compound, system, method, remark, oxygen K-edge photoabsorption cross section at peak 1 of 2 [Mb], O K-edge XAS peak cross-section (peak 2 of 2) [Mb]
amorphous Ga-Zn oxide (Ga:Zn = 1:2), "O atom (of a hydroxyl; neighbours Zn at 2.00 Å (which has 4 O), Zn at 2.05 Å (4 O), Zn at 2.34 Å (5 O); H at 0.981 Å; 0.98 Å from the defect) at interstitial H (charge +1; as a hydroxyl; nearest metals Zn at 2.3 Å, Zn at 2.4 Å, Ga at 2.6 Å, Zn at 2.7 Å and Zn at 3.1 Å), 1 eV broadening, energy scale calibrated to ZnO's measured peak", r2SCAN with half a core hole, not checked against measurements; a learned potential made the glass; includes a lasting rearrangement of the glass, 1.47, 0.48
amorphous 1:4:1 indium-gallium-zinc oxide, "mean spectrum of 8 random O atoms, no defects, quench #3, broadening = 1 eV, energy calibrated to expt. ZnO peak", r2SCAN with a full core hole, not checked against measurements; a learned potential made the glass, 1.00, 0.78